When ZnCdSeTe (P3m1) (uniaxially strained by -3% along [1$\bar{1}$00]) is calculated with PBE, the lowest optical phonon at the zone centre (negative if imaginary) is 37.21 cm⁻¹.
When SnSi$_{4}$Ge$_{5}$ (Cm) is calculated with PET-OMat-S (machine-learned potential), the lowest optical phonon at the zone centre (negative if imaginary) is 56.54 cm⁻¹.
When SnSi$_{2}$ (I$\bar{4}$m2) ((110) plane strained biaxially by +1.6%) is calculated with PBEsol, the lowest optical phonon at the zone centre (negative if imaginary) is 62.45 cm⁻¹.
We ran PET-OMat-S (machine-learned potential) on SnHfO$_{4}$ (Cmmm) (+1.5% shear deformation between [010] and [001]) and found that its lowest optical phonon at the zone centre (negative if imaginary) is 70.03 cm⁻¹.
We ran MACE-MPA-0 (machine-learned potential) on hexagonal diamond Sn and found that its lowest optical phonon at the zone centre (negative if imaginary) is 38.47 cm⁻¹.
We ran revPBE+D3 on wurtzite BN ((0001) plane strained biaxially by +2.4%) and found that its lowest optical phonon at the zone centre (negative if imaginary) is 485.1 cm⁻¹.
We ran PBE on hexagonal gallium vanadium carbide GaVC₂ (#186) and found that its lowest optical phonon at the zone centre (negative if imaginary) is 81.08 cm⁻¹.
When rhombohedral Sb ((0001) plane strained biaxially by -1%) is calculated with PBE+D3, the lowest optical phonon at the zone centre (negative if imaginary) is 108.1 cm⁻¹.